Calculated properties

Formula, Space group, Case, Functional, Result, experiment
ordered Ga0.5Al0.5Te, #160, -, r2SCAN, r2SCAN electronic dielectric constant 7.81, -
CeMgZr3N6, #11, "neutral nitrogen-site vacancy, N-rich", r2SCAN, E_f 0.6 eV, -
ScAlO3 perovskite, Pnma, interstitial Ni, "the study of a defect (r2SCAN, against HSE06's band edges)", ΔE_f of the defect at midgap under optimal growth conditions for its formation 5.57 eV; E_f(Ni_i) at E_F = E_VBM + E_g/2 with μ_Ni at its elemental value 5.57 eV, -
LiMg5Nb5O17(SO4), #1, -, r2SCANh, calculated band gap 5.0 eV, -
Ba3GaN3, P21/c, (100) surface, r2SCAN+rVV10, surface energy per unit area 0.5 J/m2, -
KAgSc2V4O14, #4, -, HSE06, "calculated smallest direct band-gap energy E_g,dir 4.43 eV; crystal density 3.03 g/cm3; energy relative to competing phases 4 meV/atom", -
potassium metagallate, #122, -, HSE06, net magnetic moment μ 0.0 μ_B/atom, -
Cs2RuIr3SiAs3, P1, (001) surface, r2SCAN, surface energy per unit area 0.3 J/m2, -
divanadium pentoxide, #85, -, r2SCAN+U+rVV10, exfoliation energy per unit area 33.9 meV/Å², -
spodumene (LiAlSi2O6), -, -, r2SCAN, crystal density 3.17 g/cm3; cohesive energy (E_coh) 6.18 eV atom⁻¹, "density = 3.18 g/cm³ (spodumene, single crystal)"
niobium(V) chloride, #12, -, HSE06, calculated band gap 3.3 eV, band gap = 2.7 eV
double perovskite Ba2NiMoO6, #225, -, r2SCAN, crystal density 6.69 g/cm3; energy relative to competing phases -24 meV/atom; cohesive energy (E_coh) 5.66 eV atom⁻¹, -
FeCo3, Fm-3m, -, r2SCAN, compression modulus 204 GPa, -
RaIrGa4, Pmma, -, r2SCAN, compression modulus 60 GPa, -
Zn11Se10Cl2, #115, -, r2SCAN+rVV10, compression modulus 48 GPa, -
LaNb7O12, P21/c, -, r2SCAN, formation enthalpy -2.8 eV atom⁻¹, -